Calculated properties

Task: estimate the r²SCAN result for PbSiS4 [I-4, tetragonal].
Answer: bulk modulus B0 18 GPa

Task: estimate the rVV10 result for As5P3 [P3m1, trigonal].
Answer: bulk modulus B0 30 GPa

Task: estimate the r²SCAN result for AlIn2GaO4F4 [Cm, monoclinic].
Answer: bulk modulus B0 126 GPa

Task: estimate the r²SCAN result for BaAs [P-6m2].
Answer: bulk modulus B0 35 GPa

Task: estimate the GGA-PBEsol result for Sr2YInAg2Se6 [Cm, monoclinic].
Answer: bulk modulus B0 56 GPa

Task: estimate the GGA-PBEsol result for NbRuRhCu [Pmmm, orthorhombic].
Answer: bulk modulus B0 252 GPa

Task: estimate the MACE-MPA-0 (machine-learned potential) result for Sr2AuO2I [R-3m, rhombohedral].
Answer: bulk modulus B0 40 GPa

Task: estimate the GGA-PBEsol result for Rb3Ag2I5 [Immm, orthorhombic].
Answer: bulk modulus B0 16 GPa

Q: What does GGA-PBEsol give for Ti2TaW5 [C2/m]?
A: The bulk modulus B0 is 247 GPa.

Task: estimate the GGA-PBEsol result for YRuIrSi2 [I-4m2, tetragonal].
Answer: bulk modulus B0 179 GPa

Task: estimate the PET-OMat-S (machine-learned potential) result for NbTa7 [P4/mmm].
Answer: bulk modulus B0 185 GPa

Q: What does GGA-PBEsol give for NbMo5W2 [P-4m2]?
A: The bulk modulus B0 is 273 GPa.

Q: What does PET-MAD-S 1.6 (machine-learned potential) give for Sr2AuCu [Amm2]?
A: The bulk modulus B0 is 36 GPa.

Task: estimate the PET-OMat-S (machine-learned potential) result for Ti3FeAl4 [P4/mmm, tetragonal].
Answer: bulk modulus B0 117 GPa

Q: What does MACE-MPA-0 (machine-learned potential) give for RhNi2Sn [P4/mmm, tetragonal]?
A: The bulk modulus B0 is 176 GPa.

Q: What does GGA-PBEsol give for Hg2Cd3S4Se [R3m, rhombohedral]?
A: The bulk modulus B0 is 59 GPa.